Calculated properties

According to transition-state theory on ωB97M-V//r2SCAN+rVV10, the reaction O-[C3H9Si]* + HfI4 → O-HfI3* + [C3H9Si]I at a full inhibitor layer of (dimethylamino)trimethylsilane (bound by SiMe3(NMe2) + H* → SiC3H9* + C2H7N; 2.5 per nm²), less one molecule per cell, on amorphous HfO2 with 6.7 OH per nm² (1.19 nm² cell, gas at 10 Pa) (remark: not checked against measurements; one patch of a glass that a learned potential made; with estimated vibrations) has a log10 of the rate constant of the reaction from the adsorbed state in s⁻¹ (250 °C) of -2.4.
At the LAK with a full core hole on r2SCAN geometries level, an O atom (neighbours Ga at 1.79 Å (which has 3 O), In at 2.14 Å (5 O), In at 2.25 Å (6 O); 1.99 Å from the defect) at an O vacancy (charge +2; the missing O was bonded to 1 In and 2 Ga; nearest metals Ga at 2.2 Å, In at 2.5 Å, Ga at 2.7 Å, Ga at 3.2 Å and In at 3.7 Å) in a-InGaZnO4 (cooling rate 3 K/ps) (1 eV broadening, energy scale calibrated to ZnO's measured peak) (remark: such values missed their lab check; a learned potential made the glass; includes a lasting rearrangement of the glass) shows an onset of the O K-edge absorption (where the cross-section reaches 0.25 Mb) of 531.32 eV, a centroid of the O K-edge absorption (over 528 to 548 eV) of 538.07 eV, a peak energy of the O K-edge absorption (1st of 3 peaks) of 533.0 eV, a peak energy of the O K-edge absorption (2nd of 3 peaks) of 537.9 eV and a peak energy of the O K-edge absorption (3rd of 3 peaks) of 544.9 eV.
At the HSE06 level, t-HfO2:Al (P42/nmc) with 12.5% Al on the cation sublattice and 3.12% charge-compensating V_O on the O sublattice (stress-free, one quasi-random Hf28Al4O62 cell) (remark: not checked against measurements; the tetragonal cell is distorted, and is tetragonal only on average) shows a shortest edge of the pseudocubic cell of 5.023 Å, a middle edge of the pseudocubic cell of 5.071 Å and a longest edge of the pseudocubic cell of 5.214 Å.
At the CCSD(T)//PBE0-D3(BJ) level, the gas-phase reaction Si(NMe2)3(OtBu) → Si(NMe2)2(OtBu) + NMe2 (remark: not checked against measurements) shows a bond dissociation enthalpy at 298 K of 420.4 kJ/mol.
According to r2SCAN+rVV10, the reaction Al(NMe2)2* + F* + Ga(NMe2)3(g) → Al(NMe2)3* + GaF(NMe2)2(g) at a top Al atom (originally bonded to 5 F) on 5-coordinate surface site on α-AlF3(01-12) (1.92 nm² cell) (remark: not checked against measurements; a state may be metastable) has a reaction energy of the ligand's uptake of 0.66 eV.
At the r2SCAN+rVV10 level, an N atom (in C4H11NSi; bonded to 2 C and Si; accepting an H bond from O) of the adsorbed product of the step O-SiH2(NEt2)* + H → O-SiH(NEt2)* + H2 (earlier: SiH2(NEt2)2 binds at O-H and loses NEt2 as HNEt2) on low-cristobalite SiO2 (101) facet terminated by single silanols at 4.9/nm² (coverage 0.61 per nm²) (remark: the product may have lower forms) shows a bond length N-C of 1.48 Å, a bond length N-Si of 1.75 Å, a hydrogen-bond length from H to its acceptor (accepted from O) of 1.72 Å and a height above the adsorbate-free surface's top heavy atom of 1.8 Å.
According to RPBE ΔSCF on r2SCAN+rVV10 geometries, an N atom (bonded to 2 H and N, and to Ru of the surface) of intact adsorbed N2H4 on Ru(0001), with a full layer of H in fcc hollows (coverage 0.99 per nm²) (remark: not checked against measurements) has a core-level N 1s binding-energy shift (relative to N bonded to 2 H and N in gaseous N2H4, after adding the adsorbate-free surface's work function) of -0.73 eV.
According to scalar-relativistic Hartree-Fock, the beryllium–vanadium neutral-atom pair in isolation (lowest electronic state found, relative to the separate atoms) (remark: not checked against measurements) has an interaction energy (0.7 Å apart) of 90.72 eV, an interaction energy (0.8 Å apart) of 55.07 eV, an interaction energy (0.9 Å apart) of 34.20 eV, an interaction energy (1 Å apart) of 22.35 eV, an interaction energy (1.1 Å apart) of 15.68 eV and an interaction energy (1.2 Å apart) of 11.80 eV.
According to r2SCAN, polar orthorhombic (Pca21) HfO2 with Al on 6.25% of the cation sites and compensating vacancies on 1.56% of the O sites ((001) film at -2% biaxial strain, one quasi-random Hf30Al2O63 cell, single domain, axis 1 the long one and 3 along the polarization as counted from fluorite) (remark: not checked against measurements) has a piezoelectric constant d33,f of a clamped film (along its normal) of -1.49 pm/V.
At the RPBE//rev-vdW-DF2 level, an adlayer of NH3 on Si-terminated C49-TiSi2(021) (axes a < c < b) (1.36 nm² cell) (remark: not checked against measurements) shows a mean adsorption energy per adsorbate (negative if bound) (0.7 per nm²) of -0.29 eV, a mean adsorption energy per adsorbate (negative if bound) (3.7 per nm²) of -0.06 eV and a mean adsorption energy per adsorbate (negative if bound) (5.9 per nm²) of 0.17 eV.
According to rev-vdW-DF2, SiClCH2CHCH2 on Ni-terminated delta-Ni2Si(100) (axes b < a < c) has a shortest bond from adsorbate C to surface Ni of 2.04 Å, a shortest bond from adsorbate Si to surface Ni of 2.22 Å, a shortest bond from adsorbate Si to surface Si of 2.81 Å, a shortest bond from adsorbate Cl to surface Ni of 2.32 Å, a longest C-C bond length within the adsorbate of 1.51 Å and a C-Si bond length within the adsorbate of 1.92 Å.
At the B3LYP-D4/C-PCM with no outer waters level, the dication [Ru(C2H7O7P2)(H2O)5]²⁺ in water (octahedral, doublet, ligand bound by 1 phosphoryl O, protonated at alcohol O and phosphoryl O ×3; ligand, in any protonation state: 1-hydroxyethane-1,1-diphosphonate) shows a bond length from Ru to the ligand's phosphoryl O of 1.996 Å, a shortest bond length from Ru to water of 2.033 Å and a longest bond length from Ru to water of 2.088 Å.